Computed values

CaGd2B10O19 (C2) by DFT (r2SCAN) => VBM offset between the two spin channels 0.06 eV, opposite-spin conduction band edge above the CBM 2.10 eV
Fe₂As₃ (R3̄c) by DFT (r2SCAN) => largest sphere-integrated spin magnetic moment 1.75 μ_B, average spin splitting within 1 eV below the valence band maximum 0.076 eV, splitting between spin-up and spin-down bands averaged over the bottom 1 eV of empty states 0.045 eV, maximum spin polarisation of the current 0.0 %, min E(other magnetic orders) − min E(altermagnetic orders) 5.9 meV per magnetic atom
TmPd2In (Fm-3m) by DFT (r2SCAN) => reflection dip wavelength λ_dip 440 nm, R_min at the reflectivity dip 21 %
Zr₄LaSe₈ (R3̄m) by r²SCAN+rVV10 => interband contribution to ε2 at 0.5 eV 15, interband contribution to ε2 at 0.75 eV 2.8, interband contribution to ε2 at 1 eV 0.80, interband contribution to ε2 at 1.25 eV 0.40, interband contribution to ε2 at 1.5 eV 0.40, interband contribution to ε2 at 2 eV 5.3